First-principles data

| crystal | space group | system | functional | shortest P-Si distance [Å] | shortest P-Ti distance [Å] | distance of P from the nearest ideal Si site (a vacated one) [Å] |
|---|---|---|---|---|---|---|
| titanium disilicide (TiSi2) | Cmcm | P bound to the Si vacancy, minimum-energy V_Si site, local environment of P: 2 Si, 6 Ti | r2SCAN | 2.36 | 2.57 | 0.12 |